Simulation summary

We ran BEEF-vdW on orthorhombic V6W5Mo(001) (space group #71) (d_slab = 6.4 Å) and found that its calculated band gap is 0.0 eV.
We ran HISS on monoclinic Nb2Rh5Pt5(100) (space group #12) (d_slab = 10.4 Å) and found that its calculated band gap is 0.0 eV.
We ran HSE06 on monoclinic Y2InGaAl3N7 (space group #8) and found that its calculated band gap is 2.9 eV.
We ran optB88-vdW on orthorhombic ordered ZrI2.5Br0.5 (space group #38) and found that its calculated band gap is 0.0 eV.
When a 2D form of monoclinic Ge8S3Se3Te2 (space group #8) (1 ML) is calculated with rVV10, the calculated band gap is 1.0 eV.
When Hf3Co4Ge2Si2 (space group Immm) is calculated with HSE06, the calculated band gap is 0.0 eV.
We ran HSE06 on cubic NaMoF6(001) (space group #225) (d_slab = 8.3 Å) and found that its calculated band gap is 2.2 eV.
When the (010) surface of Hf2ZrCoCu2Al3 (space group Amm2) (5.6 Å film) is calculated with HSE12s, the calculated band gap is 0.0 eV.
We ran HSE06 on triclinic Ba4Zn4P2BiSbO2 (space group #1) and found that its calculated band gap is 0.9 eV.
We ran r2SCAN+rVV10 on 1T-HfTe2 (space group P-3m1) and found that its calculated band gap is 0.0 eV.
When trigonal RbMnVBr6(11-20) (space group #149) (d_slab = 13.3 Å) is calculated with r2SCAN, the calculated band gap is 0.6 eV.
When monoclinic ordered InP0.5As0.5(010) (space group #8) (d_slab = 6.3 Å) is calculated with HSE06, the calculated band gap is 1.1 eV.
We ran HSE06 on rhombohedral CoNi2Al2 (space group #166) and found that its calculated band gap is 0.0 eV.
When the (100) surface of YRh2Zn2 (space group P4/mbm) (18.0 Å film) is calculated with r2SCAN, the calculated band gap is 0.0 eV.
We ran HSE06 on orthorhombic MnPt2Zn8 (space group #71) (remark: not the ground state) and found that its calculated band gap is 0.0 eV.
When the (100) surface of BaMnIrAs2 (space group I-4m2) (7.9 Å film) is calculated with HSE06 (remark: not the ground state), the calculated band gap is 0.0 eV.
We ran r2SCAN on ilmenite NiTiO3(11-20) (d_slab = 7.5 Å) (remark: not the ground state) and found that its calculated band gap is 1.5 eV.
When tetragonal Ti2MnFe (space group #123) is calculated with PBEsol+DMFT, the calculated band gap is 0.0 eV.
When tetragonal AlAsS4 (space group #82) is calculated with GW (G₀W₀@PBEsol), the calculated band gap is 3.2 eV.
When the (110) surface of SnSi3C2Ge2 (space group Fmm2) (9.8 Å film) is calculated with HSE06, the calculated band gap is 0.4 eV.
When orthorhombic Cs2CaSe2 (space group #72) is calculated with HISS+SOC, the calculated band gap is 3.4 eV.
We ran HSE06 on tetragonal HfAuIn (space group #139) and found that its calculated band gap is 0.0 eV.
We ran PBEsol on monoclinic FeCo2(110) (space group #12) (d_slab = 3.4 Å) and found that its calculated band gap is 0.0 eV.
We ran HSE06 on Ruddlesden–Popper Sr3V2O7 and found that its calculated band gap is 0.0 eV.